Relaxed structures from a DFT study of these cases:
- a regular Si-Si bond with added H and OH near the interface of SiO2 on Si0.75Ge0.25(001) strained to Si
- a regular Si-Si bond near the interface of SiO2 on Si0.75Ge0.25(001) strained to Si

They can include metastable forms and reference structures, such as a clean host or a free molecule. Learned potentials proposed many of the starting structures, and made any amorphous part.

A periodic cell (Ge20H8O70Si113), relaxed in r2SCAN:
211
Lattice="10.8886 0 0 0 10.8886 0 0.5327 0.1803 30.2467" pbc="T T T"
O 2.826 8.221 0.149
O 8.324 2.735 0.254
Si 4.392 4.09 0.625
Si 1.68 7.12 0.597
Si 3.948 9.34 0.625
Si 1.274 1.276 0.673
Si 9.153 9.085 0.747
Si 7.259 1.575 0.758
Si 7.447 7.387 0.762
Si 9.427 3.795 0.881
Si 2.821 5.423 1.83
Si 2.828 0.065 1.95
Si 5.582 8.225 1.938
Si 5.671 2.76 2.042
Si 8.3 5.542 1.981
Si 0.104 8.206 1.966
Si 8.307 10.858 2.071
Si 0.054 2.607 2.167
Si 4.198 6.798 3.24
Si 4.205 1.42 3.319
Si 1.496 4.093 3.297
Si 1.466 9.582 3.322
Si 6.971 4.167 3.382
Si 9.694 6.826 3.371
Si 6.855 9.583 3.389
Si 9.61 1.291 3.505
Si 2.866 8.203 4.627
Si 2.872 2.795 4.69
Ge 0.138 5.435 4.742
Ge 5.521 5.478 4.725
Si 8.296 8.225 4.69
Ge 5.509 0.051 4.772
Si 8.303 2.784 4.751
Ge 0.124 10.847 4.823
Ge 1.507 1.439 6.12
Si 4.176 4.122 6.136
Si 9.646 4.096 6.149
Ge 1.526 6.876 6.103
Ge 6.931 6.883 6.107
Si 4.145 9.536 6.111
Ge 6.921 1.454 6.154
Si 9.602 9.518 6.171
Si 8.29 0.049 7.518
Si 5.541 2.812 7.523
Si 11.005 2.773 7.523
Si 2.861 5.499 7.515
Si 8.287 5.482 7.476
Si 5.537 8.237 7.493
Si 10.996 8.2 7.505
Si 2.836 10.922 7.491
Si 4.167 1.436 8.826
Si 9.627 6.843 8.837
Si 1.468 9.575 8.85
Si 6.907 9.586 8.85
Si 9.627 1.434 8.887
Si 1.496 4.126 8.855
Si 6.934 4.158 8.865
Si 4.197 6.888 8.88
Ge 5.517 0.082 10.206
Si 2.87 2.802 10.225
Si 8.291 2.831 10.247
Ge 10.978 5.463 10.219
Si 8.281 8.22 10.181
Si 2.844 8.27 10.232
Ge 5.562 5.509 10.271
Ge 10.992 10.93 10.258
Ge 1.524 1.449 11.648
Ge 6.857 1.51 11.618
Ge 1.482 6.862 11.597
Si 9.581 9.55 11.591
Si 4.167 9.645 11.631
Si 4.19 4.134 11.654
Si 9.641 4.144 11.677
Ge 6.96 6.916 11.677
Si 10.933 8.186 12.941
Si 8.183 10.92 12.884
Si 11.04 2.809 13.023
Si 2.853 5.504 12.994
Si 5.533 8.33 12.973
Si 2.893 0.122 13.086
Si 5.515 2.844 13.109
Si 8.324 5.518 13.073
Si 9.519 1.404 14.171
Si 1.479 9.486 14.221
Si 4.202 6.942 14.273
Si 1.54 4.152 14.406
Si 6.927 4.208 14.436
Si 6.85 9.701 14.364
Si 9.652 6.918 14.451
Si 4.174 1.527 14.571
Si 11.008 10.959 15.329
Si 8.346 2.757 15.663
Ge 5.721 5.837 15.701
Si 2.82 8.238 15.658
Si 8.176 8.312 15.659
Ge 11.057 5.511 15.802
Ge 5.566 0.143 15.931
Si 3.021 3.093 15.975
O 1.019 1.072 16.217
H 10.476 10.159 16.602
Si 10.009 3.739 16.981
Si 4.233 4.74 17.082
Si 1.798 6.677 17.081
Si 4.035 9.593 17.091
Si 7.289 1.33 17.179
Ge 7.127 6.995 17.316
Si 9.092 9.642 17.277
Si 0.759 2.122 17.444
O 2.27 2.727 17.451
O 3.014 5.722 17.625
O 8.358 0.143 17.688
H 3.083 10.473 17.837
H 9.448 4.113 18.293
O 6.936 2.312 18.445
O 5.061 4.183 18.377
O 1.051 7.346 18.369
Si 5.521 8.442 18.469
O 9.78 8.891 18.538
O 11.206 1.227 18.727
Si 6.333 3.631 19.205
Si 10.639 7.677 19.25
O 6.009 9.82 19.298
O 7.434 4.81 19.47
O 9.749 6.336 19.487
O 4.824 7.471 19.617
Si 8.255 6.078 20.097
O 7.559 7.58 20.095
Si 10.958 1.31 20.327
O 5.804 3.121 20.634
O 9.376 1.266 20.717
H 7.981 8.181 20.726
O 11.157 8.25 20.672
O 0.709 2.701 20.797
Si 5.725 10.347 20.803
O 4.686 0.7 20.885
O 0.742 10.882 21.016
Si 4.803 7.554 21.234
O 3.264 2.849 21.301
Si 4.733 2.226 21.445
O 7.096 10.931 21.41
O 1.746 5 21.566
Si 10.981 9.531 21.639
O 8.354 5.765 21.695
O 3.28 7.229 21.695
O 5.186 9.08 21.669
Si 8.612 0.321 21.798
Si 1.809 3.379 21.763
O 9.376 9.77 21.81
O 5.785 6.49 21.968
Si 2.478 6.096 22.506
Si 7.096 5.894 22.714
O 5.239 2.262 22.986
O 0.74 9.226 23.078
O 8.677 1.002 23.255
O 1.413 2.906 23.255
O 6.818 4.408 23.261
O 3.563 5.244 23.363
O 1.436 6.753 23.548
O 7.487 6.904 23.922
Si 6.037 3.222 24.014
H 1.732 3.374 24.033
Si 0.639 8.017 24.153
O 9.988 7.605 24.375
Si 8.104 1.096 24.76
O 7.057 2.319 24.875
Si 3.845 5.019 24.925
O 5.006 3.915 25.047
Si 8.614 7.131 25.06
O 7.358 10.588 25.132
O 2.489 4.362 25.532
O 4.212 6.435 25.598
O 1.262 8.491 25.555
O 9.358 1.406 25.733
O 8.823 5.699 25.798
O 5.558 8.723 25.977
H 2.785 10.477 25.973
O 8.114 8.266 26.117
Si 6.997 9.445 26.223
O 0.756 2.653 26.448
Si 2.136 9.336 26.628
Si 4.621 7.584 26.665
Si 10.157 2.173 26.903
Si 2.012 3.573 26.862
O 3.282 8.321 27.208
O 9.356 3.529 27.311
Si 9.029 5.121 27.29
O 3.215 2.662 27.425
O 5.411 4.156 27.678
O 6.966 10.182 27.67
O 5.449 6.829 27.843
O 1.155 9.9 27.793
O 10.257 5.981 27.93
O 5.398 1.45 27.959
O 1.686 4.697 27.962
O 10.35 1.096 28.1
O 7.682 5.38 28.135
Si 4.616 2.841 28.206
Si 6.096 5.446 28.391
Si 6.177 0.243 28.716
Si 0.626 5.528 28.843
Si 11.055 10.696 28.798
O 9.946 9.675 29.402
O 1.413 6.773 29.501
O 5.116 10.214 29.527
H 7.699 7.354 29.571
O 7.24 0.955 29.694
O 4.381 3.145 29.788
H 2.299 2.382 29.893
O 10.926 4.519 29.94
O 5.814 5.346 29.988
O 0.967 0.3 30.11

A periodic cell (Ge20H8O70Si113), relaxed in r2SCAN:
211
Lattice="10.8886 0 0 0 10.8886 0 0.5327 0.1803 30.2467" pbc="T T T"
O 2.817 8.21 0.131
O 8.332 2.73 0.241
Si 1.654 7.12 0.573
Si 3.934 9.334 0.613
Si 1.275 1.304 0.706
Si 4.409 4.123 0.657
Si 7.459 7.389 0.748
Si 9.148 9.11 0.741
Si 7.257 1.586 0.756
Si 9.441 3.799 0.838
Si 2.812 5.435 1.829
Si 2.832 0.059 1.948
Si 5.588 8.223 1.92
Si 8.329 5.544 1.962
Si 0.109 8.221 1.952
Si 5.702 2.786 2.057
Si 8.307 10.869 2.075
Si 0.057 2.637 2.173
Si 4.217 6.793 3.234
Si 4.23 1.415 3.303
Si 1.516 4.095 3.304
Si 1.489 9.57 3.323
Si 7.02 4.168 3.391
Si 9.722 6.823 3.357
Si 6.868 9.571 3.381
Si 9.629 1.294 3.501
Si 2.895 8.192 4.63
Si 2.902 2.782 4.679
Ge 0.164 5.435 4.742
Ge 5.554 5.472 4.72
Si 8.327 8.217 4.675
Ge 5.531 0.042 4.763
Si 8.337 2.775 4.763
Ge 0.15 10.842 4.813
Ge 1.551 1.415 6.11
Si 4.219 4.095 6.125
Ge 1.566 6.854 6.106
Ge 6.981 6.87 6.098
Si 4.186 9.517 6.11
Ge 6.956 1.426 6.15
Si 9.693 4.08 6.154
Si 9.644 9.5 6.162
Si 0.169 2.745 7.516
Si 5.58 2.781 7.518
Si 2.906 5.465 7.508
Si 8.339 5.469 7.475
Si 0.153 8.18 7.502
Si 5.593 8.218 7.484
Si 2.878 10.899 7.488
Si 8.331 10.909 7.513
Si 4.218 1.397 8.831
Si 6.987 4.128 8.843
Si 9.688 6.819 8.846
Si 1.529 9.537 8.849
Si 9.684 1.396 8.872
Si 1.551 4.083 8.855
Si 4.267 6.845 8.854
Si 6.965 9.552 8.859
Si 2.92 2.755 10.232
Si 8.36 2.815 10.212
Ge 11.053 5.434 10.22
Si 2.938 8.225 10.207
Si 8.333 8.178 10.198
Ge 5.574 10.934 10.216
Ge 11.03 10.87 10.247
Ge 5.616 5.46 10.259
Ge 1.571 1.374 11.629
Ge 6.942 1.497 11.583
Ge 1.612 6.811 11.579
Si 9.646 9.486 11.613
Si 4.259 9.56 11.638
Si 4.256 4.085 11.654
Si 9.694 4.121 11.66
Ge 7.017 6.84 11.684
Si 11.055 8.099 12.918
Si 8.255 10.92 12.86
Si 11.09 2.77 12.967
Si 2.976 5.47 13.025
Si 5.632 8.246 13.018
Si 2.937 10.9 13.042
Si 5.611 2.818 13.092
Si 8.385 5.467 13.102
Si 9.631 1.386 14.153
Si 1.537 9.436 14.244
Si 1.596 4.087 14.334
Si 6.997 9.619 14.349
Si 4.276 1.395 14.431
Si 9.766 6.841 14.442
Si 4.314 6.885 14.393
Si 6.999 4.162 14.504
Si 10.564 10.419 15.176
Si 8.888 8.779 15.455
Si 8.309 2.569 15.677
Si 2.77 8.084 15.716
Si 2.974 2.812 15.778
Ge 11.088 5.334 15.809
Ge 5.79 5.742 15.91
Ge 5.563 10.866 15.859
O 2.043 1.913 16.849
O 11.013 10.975 16.816
Si 10.017 3.5 16.93
Si 4.184 4.442 17.055
Si 3.917 9.576 17.054
Si 7.243 1.059 17.164
Si 1.791 6.453 17.169
Si 0.542 1.685 17.392
H 10.887 10.268 17.506
O 2.993 5.433 17.617
Ge 6.843 7.223 17.739
H 2.972 10.539 17.683
O 8.22 10.736 17.658
Si 8.542 9.087 17.807
O 10.191 8.741 18.126
O 4.976 3.827 18.339
H 9.651 3.85 18.319
O 6.822 1.954 18.464
O 1.145 6.981 18.566
Si 5.095 8.489 18.718
O 0.43 1.285 18.937
Si 6.291 3.328 19.141
O 7.493 4.419 19.216
O 9.542 6.321 19.197
Si 10.634 7.537 19.168
Si 7.944 5.989 19.477
O 8.226 8.957 19.466
O 5.663 9.819 19.57
H 7.391 9.376 19.708
O 4.334 7.591 19.858
Si 10.893 1.186 20.49
O 5.78 3.003 20.63
O 10.949 8.114 20.646
O 9.283 1.061 20.725
O 0.666 10.701 21.05
O 7.793 6.246 21.086
Si 5.501 10.346 21.107
O 4.549 0.743 21.23
O 0.562 2.528 21.155
O 3.188 2.95 21.283
Si 4.394 7.628 21.476
Si 4.645 2.327 21.553
O 6.987 10.755 21.578
Si 10.885 9.357 21.676
O 1.498 4.897 21.799
Si 8.533 0.182 21.882
Si 1.74 3.284 21.947
O 2.902 7.244 21.945
O 4.847 9.123 21.947
O 5.442 6.576 22.104
O 9.346 9.688 22.066
Si 6.942 6.077 22.447
Si 2.239 5.999 22.721
O 6.95 4.523 22.923
O 0.795 9.007 23.03
O 5.14 2.563 23.077
O 8.614 1.024 23.252
O 3.45 5.193 23.429
O 1.615 2.734 23.456
O 7.516 6.973 23.674
Si 6.168 3.502 23.908
O 1.259 6.564 23.869
H 2.094 3.165 24.172
Si 0.574 7.978 24.253
O 9.898 7.713 24.434
Si 8.051 1.21 24.745
O 7.148 2.551 24.766
O 5.348 4.393 24.982
Si 3.913 5.112 24.964
Si 8.48 7.202 24.954
O 7.179 10.779 25.15
O 2.763 4.174 25.618
O 4.008 6.587 25.598
O 1.19 8.57 25.608
O 9.316 1.436 25.73
O 8.661 5.793 25.748
O 7.913 8.347 25.959
O 5.401 8.853 25.981
H 2.738 10.545 25.965
Si 6.858 9.558 26.175
O 0.729 2.699 26.436
Si 4.502 7.688 26.681
Si 2.072 9.435 26.654
Si 10.116 2.24 26.878
Si 2.008 3.563 26.905
O 9.303 3.606 27.218
Si 8.924 5.186 27.225
O 3.195 8.427 27.288
O 3.074 2.609 27.652
O 5.219 4.193 27.685
O 6.922 10.213 27.66
O 1.614 4.813 27.835
O 5.362 6.87 27.797
O 1.098 10.035 27.797
O 10.146 6.031 27.91
O 5.368 1.484 27.966
O 10.284 1.202 28.116
O 7.561 5.37 28.067
Si 4.543 2.837 28.284
Si 5.982 5.474 28.351
Si 6.146 0.269 28.719
Si 0.551 5.568 28.782
Si 10.994 10.802 28.811
O 9.909 9.748 29.404
O 1.345 6.785 29.493
O 5.088 10.229 29.521
H 7.722 7.331 29.558
O 7.213 0.968 29.701
O 4.431 3.115 29.877
O 10.906 4.494 29.853
H 2.329 2.423 29.959
O 5.752 5.39 29.958
O 0.908 0.389 30.127

A periodic cell (Ge20H8O70Si113, charge +1, net moment 1 μB), relaxed in r2SCAN:
211
Lattice="10.8886 0 0 0 10.8886 0 0.5327 0.1803 30.2467" pbc="T T T"
O 2.823 8.217 0.15
O 8.323 2.732 0.255
Si 4.388 4.091 0.628
Si 1.674 7.117 0.593
Si 3.944 9.337 0.623
Si 1.271 1.272 0.673
Si 9.147 9.082 0.743
Si 7.257 1.574 0.758
Si 7.444 7.382 0.758
Si 9.428 3.793 0.873
Si 2.817 5.423 1.83
Si 2.827 0.061 1.949
Si 5.581 8.221 1.934
Si 5.669 2.758 2.042
Si 8.301 5.538 1.976
Si 0.099 8.204 1.961
Si 8.305 10.855 2.069
Si 0.056 2.609 2.163
Si 4.198 6.793 3.236
Si 4.205 1.414 3.316
Si 1.497 4.089 3.296
Si 1.466 9.576 3.317
Si 6.973 4.163 3.378
Si 9.693 6.821 3.366
Si 6.854 9.576 3.385
Si 9.613 1.287 3.498
Si 2.867 8.198 4.621
Si 2.873 2.789 4.686
Si 8.306 2.777 4.743
Ge 0.137 5.43 4.737
Ge 5.521 5.471 4.718
Si 8.297 8.218 4.685
Ge 5.509 0.043 4.767
Ge 0.124 10.841 4.817
Ge 1.509 1.429 6.114
Ge 6.924 1.445 6.145
Si 4.18 4.114 6.13
Si 9.649 4.088 6.143
Ge 1.528 6.868 6.095
Ge 6.932 6.873 6.101
Si 4.147 9.527 6.106
Si 9.605 9.51 6.164
Si 5.545 2.801 7.514
Si 11.007 2.763 7.516
Si 2.863 5.49 7.506
Si 8.289 5.471 7.47
Si 5.539 8.227 7.485
Si 11.001 8.191 7.497
Si 2.837 10.912 7.484
Si 8.292 10.93 7.509
Si 4.171 1.425 8.817
Si 1.502 4.114 8.844
Si 9.632 6.832 8.827
Si 1.473 9.562 8.844
Si 6.911 9.574 8.838
Si 9.63 1.422 8.879
Si 6.938 4.144 8.859
Si 4.199 6.878 8.871
Ge 5.519 0.066 10.194
Si 2.875 2.79 10.214
Si 8.294 2.816 10.242
Ge 10.983 5.449 10.205
Si 8.286 8.21 10.168
Si 2.849 8.256 10.228
Ge 10.995 10.917 10.249
Ge 5.562 5.496 10.258
Ge 1.529 1.435 11.633
Ge 6.858 1.489 11.609
Si 4.194 4.122 11.643
Ge 1.484 6.847 11.588
Si 9.584 9.535 11.582
Si 4.174 9.631 11.625
Si 9.649 4.131 11.663
Ge 6.965 6.902 11.658
Si 10.938 8.174 12.932
Si 8.19 10.904 12.878
Si 11.049 2.795 13.006
Si 2.849 5.482 12.986
Si 5.548 8.312 12.966
Si 2.899 0.111 13.074
Si 5.513 2.825 13.093
Si 8.331 5.51 13.051
Si 9.528 1.392 14.154
Si 1.49 9.47 14.209
Si 4.194 6.937 14.255
Si 1.542 4.127 14.401
Si 6.96 4.168 14.401
Si 9.675 6.881 14.437
Si 6.848 9.69 14.363
Si 4.176 1.513 14.559
Si 11.029 10.96 15.304
Si 8.256 8.34 15.642
Si 8.367 2.737 15.656
Ge 5.668 5.726 15.653
Si 2.817 8.223 15.656
Ge 11.069 5.486 15.802
Ge 5.575 0.145 15.927
Si 3.005 3.056 15.97
O 1.019 1.065 16.216
H 10.505 10.164 16.619
Si 10.018 3.722 16.986
Si 4.194 4.694 17.092
Si 1.793 6.667 17.081
Ge 6.827 7.22 17.115
Si 3.978 9.65 17.065
Si 7.296 1.331 17.173
Si 9.145 9.669 17.292
Si 0.759 2.101 17.458
O 2.27 2.702 17.459
O 3.012 5.716 17.627
O 8.358 0.139 17.69
H 3.021 10.543 17.783
H 9.45 4.104 18.293
O 6.943 2.326 18.426
O 5.032 4.156 18.381
O 1.049 7.352 18.361
Si 5.375 8.521 18.531
O 9.777 8.901 18.568
O 11.198 1.198 18.728
Si 6.339 3.647 19.179
O 7.416 4.881 19.328
Si 10.653 7.683 19.262
O 5.987 9.842 19.319
O 9.722 6.36 19.449
O 4.733 7.521 19.654
O 7.477 7.536 19.933
Si 8.236 6.081 20.069
Si 10.989 1.303 20.339
H 7.948 8.263 20.361
O 5.876 3.168 20.637
O 9.412 1.281 20.745
O 11.168 8.236 20.683
O 0.772 2.695 20.762
Si 5.729 10.39 20.834
O 4.719 0.761 20.88
O 0.772 10.868 21.013
O 3.321 2.93 21.262
Si 4.758 7.601 21.283
Si 4.776 2.288 21.442
O 7.128 10.933 21.395
O 1.742 5.02 21.573
Si 1.848 3.396 21.745
O 8.308 5.781 21.652
O 5.162 9.129 21.688
Si 11.004 9.526 21.653
Si 8.639 0.327 21.817
O 3.248 7.272 21.755
O 9.401 9.777 21.807
O 5.774 6.538 21.962
Si 2.46 6.105 22.541
Si 7.079 5.932 22.713
O 5.263 2.301 22.983
O 0.764 9.219 23.086
O 1.468 2.88 23.222
O 8.681 0.999 23.272
O 6.815 4.449 23.261
O 3.564 5.255 23.372
O 1.41 6.738 23.584
O 7.498 6.941 23.902
H 1.766 3.335 24.018
Si 6.052 3.256 24.027
Si 0.638 8.025 24.18
O 9.981 7.636 24.387
Si 8.099 1.103 24.776
O 7.078 2.351 24.873
Si 3.84 5.027 24.939
O 5.017 3.939 25.055
Si 8.607 7.155 25.066
O 7.325 10.608 25.133
O 2.488 4.343 25.521
O 4.187 6.445 25.613
O 1.265 8.503 25.573
O 9.351 1.394 25.752
O 8.806 5.718 25.794
O 5.542 8.728 25.977
H 2.786 10.49 25.985
O 8.098 8.286 26.117
Si 6.976 9.458 26.226
O 0.747 2.649 26.443
Si 2.136 9.354 26.646
Si 4.608 7.594 26.679
Si 10.15 2.177 26.913
Si 2.002 3.57 26.859
O 3.277 8.336 27.23
O 9.348 3.539 27.299
Si 9.017 5.13 27.286
O 3.201 2.663 27.433
O 5.39 4.165 27.684
O 6.952 10.19 27.672
O 1.15 9.921 27.803
O 1.672 4.709 27.943
O 10.243 5.989 27.929
O 5.441 6.836 27.851
O 5.389 1.458 27.964
O 10.345 1.114 28.121
O 7.669 5.381 28.129
Si 4.602 2.846 28.213
Si 6.085 5.45 28.395
Si 6.166 0.25 28.72
Si 0.617 5.532 28.834
Si 11.043 10.705 28.809
O 9.934 9.676 29.4
O 1.408 6.771 29.499
O 5.106 10.218 29.529
H 7.697 7.347 29.567
O 7.233 0.955 29.698
O 4.37 3.147 29.797
H 2.293 2.363 29.879
O 10.924 4.514 29.93
O 5.811 5.348 29.994
O 0.947 0.293 30.134

A periodic cell (Ge20H8O70Si113, charge +1, net moment 1 μB), relaxed in r2SCAN:
211
Lattice="10.8886 0 0 0 10.8886 0 0.5327 0.1803 30.2467" pbc="T T T"
O 2.816 8.227 0.107
O 8.344 2.732 0.225
Si 4.413 4.148 0.643
Si 1.651 7.14 0.56
Si 3.947 9.345 0.577
Si 1.274 1.358 0.7
Si 7.263 1.593 0.742
Si 7.459 7.412 0.74
Si 9.157 9.131 0.731
Si 9.443 3.813 0.822
Si 2.804 5.45 1.82
Si 2.831 0.078 1.914
Si 8.326 5.56 1.949
Si 5.582 8.24 1.914
Si 5.705 2.805 2.043
Si 0.109 8.238 1.952
Si 8.303 10.882 2.075
Si 0.047 2.663 2.181
Si 4.205 6.812 3.229
Si 4.218 1.437 3.289
Si 1.504 4.121 3.311
Si 1.489 9.597 3.311
Si 7.015 4.187 3.387
Si 9.708 6.841 3.357
Si 6.856 9.587 3.382
Si 9.617 1.315 3.503
Si 2.881 8.213 4.628
Si 2.886 2.798 4.682
Ge 5.538 5.487 4.716
Si 8.303 8.225 4.685
Ge 5.513 0.062 4.762
Si 8.322 2.794 4.769
Ge 0.145 5.456 4.752
Ge 0.141 10.861 4.811
Ge 1.531 1.436 6.125
Si 4.198 4.117 6.128
Ge 1.544 6.882 6.11
Ge 6.949 6.879 6.12
Si 4.163 9.539 6.118
Ge 6.935 1.449 6.155
Si 9.671 4.099 6.168
Si 9.624 9.518 6.157
Si 0.141 2.764 7.538
Si 5.554 2.801 7.526
Si 2.879 5.488 7.513
Si 8.307 5.473 7.501
Si 5.553 8.233 7.506
Si 11.012 8.202 7.509
Si 2.852 10.914 7.508
Si 8.308 10.924 7.515
Si 4.192 1.424 8.845
Si 9.654 1.403 8.893
Si 1.523 4.117 8.87
Si 6.953 4.127 8.88
Si 9.653 6.844 8.855
Si 4.212 6.868 8.889
Si 1.488 9.556 8.871
Si 6.935 9.574 8.863
Ge 5.544 0.063 10.227
Si 2.892 2.786 10.245
Ge 11.009 5.46 10.236
Si 8.3 8.206 10.208
Si 8.312 2.783 10.255
Ge 5.579 5.483 10.279
Si 2.86 8.238 10.256
Ge 11.004 10.893 10.286
Si 9.602 9.508 11.644
Si 4.203 9.602 11.64
Ge 1.549 1.418 11.655
Ge 6.908 1.451 11.666
Si 4.223 4.108 11.681
Si 9.654 4.121 11.654
Ge 1.506 6.84 11.658
Ge 6.978 6.878 11.692
Si 11.046 2.796 12.989
Si 2.908 5.478 13.047
Si 10.938 8.143 13.021
Si 5.573 8.293 13.006
Si 8.232 10.874 12.975
Si 5.571 2.823 13.128
Si 8.34 5.468 13.075
Si 2.92 10.953 13.075
Si 9.606 1.404 14.195
Si 1.473 9.518 14.25
Si 1.541 4.103 14.381
Si 4.25 6.937 14.353
Si 4.253 1.442 14.521
Si 6.976 4.183 14.496
Si 9.624 6.811 14.514
Si 6.925 9.561 14.455
Si 10.747 10.687 15.393
Si 8.372 2.698 15.71
Si 2.753 8.188 15.672
Ge 11.054 5.395 15.841
Ge 5.715 5.76 15.831
Si 8.278 8.234 15.843
H 9.696 9.614 15.778
Si 2.979 2.922 15.854
Ge 5.611 10.929 15.947
O 0.371 0.395 16.818
Si 10.071 3.583 17.049
Si 4.112 4.603 17.048
Si 1.741 6.617 17.117
Si 3.874 9.665 17.052
Si 7.28 1.276 17.209
O 2.202 2.216 17.154
Si 0.68 1.811 17.519
Ge 6.842 7.242 17.526
O 2.937 5.61 17.623
H 2.944 10.601 17.736
O 8.449 0.264 17.875
O 4.909 4.04 18.355
H 9.596 3.983 18.394
O 6.744 2.132 18.495
O 1.077 7.276 18.464
Si 5.098 8.525 18.615
O 10.313 9.281 18.747
Si 9.037 10.217 19.015
O 0.58 1.343 19.086
Si 6.194 3.508 19.157
O 9.514 6.605 19.159
O 7.42 4.582 19.257
Si 10.675 7.742 19.296
Si 7.939 6.15 19.411
H 7.084 9.437 19.645
O 5.641 9.828 19.566
O 8.036 9.178 19.692
O 4.512 7.5 19.761
O 9.335 0.471 20.426
Si 11.027 1.029 20.565
O 5.618 3.133 20.612
O 11.078 7.981 20.855
O 7.75 6.438 21.014
Si 5.434 10.291 21.129
O 4.613 0.757 21.228
O 0.756 10.586 21.219
O 3.031 2.767 21.341
O 11.246 2.346 21.43
Si 4.371 7.547 21.381
Si 4.576 2.345 21.553
O 6.946 10.542 21.698
O 2.882 7.051 21.754
O 1.421 4.752 21.886
O 4.655 9.086 21.862
Si 11.014 9.228 21.88
Si 8.511 10.774 21.914
Si 1.633 3.146 22.089
O 5.44 6.607 22.122
O 9.428 9.497 22.205
Si 6.96 6.134 22.4
Si 2.269 5.879 22.69
O 6.984 4.556 22.797
O 5.127 2.606 23.048
O 8.714 0.988 23.051
O 0.91 8.961 23.242
O 3.517 5.116 23.377
O 1.605 2.646 23.611
O 7.552 6.985 23.646
Si 6.224 3.532 23.81
O 1.391 6.49 23.89
H 2.125 3.11 24.279
O 9.974 7.52 24.415
Si 0.648 7.831 24.384
Si 8.171 1.22 24.592
O 7.259 2.548 24.558
O 5.45 4.409 24.926
Si 3.997 5.108 24.923
Si 8.509 7.161 24.946
O 7.32 10.786 25.034
O 9.454 1.485 25.528
O 4.099 6.608 25.504
O 2.854 4.196 25.623
O 8.578 5.761 25.76
O 1.173 8.345 25.8
H 2.639 10.416 25.843
O 8.029 8.388 25.896
O 5.511 8.859 25.885
Si 6.955 9.59 26.1
O 0.789 2.75 26.413
Si 4.619 7.692 26.603
Si 2.104 9.343 26.689
Si 10.18 2.229 26.778
Si 2.072 3.594 26.908
O 9.311 3.553 27.145
Si 8.936 5.134 27.216
O 3.333 8.428 27.256
O 3.111 2.61 27.645
O 6.972 10.268 27.571
O 5.256 4.19 27.654
O 5.491 6.858 27.692
O 1.68 4.836 27.845
O 10.186 5.984 27.835
O 5.398 1.485 27.945
O 1.199 9.991 27.857
O 10.31 1.119 27.951
O 7.617 5.295 28.128
Si 4.583 2.839 28.273
Si 6.028 5.463 28.332
Si 6.186 0.267 28.683
Si 0.573 5.571 28.763
Si 11.028 10.8 28.778
O 9.941 9.764 29.393
O 1.331 6.808 29.479
H 7.717 7.356 29.549
O 5.145 10.197 29.474
O 7.243 0.962 29.679
O 10.905 4.501 29.826
O 4.472 3.122 29.861
O 5.722 5.43 29.927
H 2.353 2.51 29.998
O 0.888 0.501 30.072
